Calculations on Ti on Mo's site at the ⟨100⟩ edge dislocation in Mo [Im-3m] (Burgers vector ⟨100⟩, line along ⟨011⟩, glide plane (011), one defect per 8.9 Å of line) with PBEsol (remark: the same calculation in r2SCAN missed its lab check in other metals) yield a defect–dislocation binding energy, positive for attraction of 0.04 eV.
Calculations on a Ti atom (bonded to 4 F, and to Ru of the surface) of intact adsorbed TiF4 on clean RuAl(110) (at a coverage of 1.00/nm²) with r2SCAN on r2SCAN+rVV10 geometries yield an atoms-in-molecules (AIM) charge on Ti in the ground state of 2.00 e, a Bader charge on Ti in the core-hole state, including the charge of the hole of 1.66 e and an increase in the adsorbate's Bader electron population with the core hole (an overestimate of the charge transfer) of 1.20.